| Compound | Space group | Method | Mixing energy relative to SiO2 and GeO2 in the Fd-3m structure [meV atom⁻¹] |
|---|---|---|---|
| SiGeO4 | F-43m, #216 | rigid-ion Morse (force field) | 6.341 |